{"formula": "LiBaAl3N4", "sg": "I41/a", "case": "(100) surface", "xc": "r2SCAN+rVV10", "ionization potential (IP) [eV]": 2.53}
{"formula": "Sn4Ba5O13", "sg": "No. 139", "case": "(001) face", "xc": "DFT-r2SCAN", "ionization potential (IP) [eV]": 3.94}